Si(111), with one F on each top Si atom, etch step (*Si)3Si• + IF5(g) → (*Si)3SiF + IF4(g) (the dangling bond taking F from IF5), 1.15 nm² cell
functional: r²SCAN+rVV10
remark: not checked against measurements
adsorption energy before reaction (negative if bound): -0.39 eV
reaction energy (from the separated reactants to the separated products): -1.68 eV
reaction energy (from the separated reactants to the adsorbed products, before desorption): -1.75 eV
desorption energy of the gaseous product: 0.07 eV

2×1-reconstructed Si<sub>0.5</sub>Ge<sub>0.5</sub>(100) surface, one H per dimer atom, etch step (*Si)SiF3 + HF(g) → *SiH + SiF4(g) (HF breaking the last Si-Si back bond; once the site has reacted with 2 HF), at a site where one Si atom starts bonded to F at 1.58, F at 1.59, F at 1.59, Si at 2.33 Å, 1.22 nm² cell
functional: HSE06-D3(BJ)//r²SCAN+rVV10
remark: not checked against measurements; one random arrangement of the alloy
adsorption energy before reaction (negative if bound): -0.25 eV
reaction energy (from the separated reactants to the separated products): -1.32 eV
reaction energy (from the separated reactants to the adsorbed products, before desorption): -1.63 eV
desorption energy of the gaseous product: 0.31 eV

a-SiO<sub>2</sub> with 4.1 OH/nm², reaction O-H* + SiH3(NEt2) → O-SiH3* + HNEt2 (first ligand exchange), 1.45 nm² cell
functional: ωB97M-V//r²SCAN+rVV10 with a CCSD(T) cluster correction
remark: not checked against measurements; one patch of a glass that a learned potential made
adsorption energy before reaction (negative if bound): -1.10 eV
reaction energy (from the separated reactants to the separated products): -0.71 eV
reaction energy (from the separated reactants to the adsorbed products, before desorption): -1.32 eV
desorption energy of the gaseous product: 0.61 eV

OH/NH-terminated β-Si<sub>3</sub>N<sub>4</sub>(0001) (6.0 OH/nm², 6.0 NH/nm²), etch step (*N)2(*NH)Si(OH) + HF(g) → (*N)(*NH)SiF(OH) + *NH (HF breaking the Si-N back bond (to *N), with a neighbouring group of the surface as the proton's relay), 1.50 nm² cell
functional: rev-vdW-DF2//r²SCAN+rVV10
remark: not checked against measurements; the surface is metastable, as it has a lower form
adsorption energy before reaction (negative if bound): -0.54 eV
reaction energy (from the separated reactants to the product): 0.26 eV
reaction energy (from the separated reactants to the product, at the best site found): -0.20 eV